r2SCAN+rVV10//rev-vdW-DF2 gives the reaction AlH3(N(CH3)3)* → AlH3* + N(CH3)3* on Al-terminated θ-CuAl2(001) precovered with 1.1 dmap per nm² (1.83 nm² cell, dmap: 1-dimethylamino-2-propoxide) (remark: the same calculation in rev-vdW-DF2 missed its lab check on clean surfaces' barriers; the surface itself rearranges; no saddle was found on the path; the clean surface's cell may differ in width) an energy of the proposed path's top less that on the clean surface, both relative to the gas of 0.02 eV.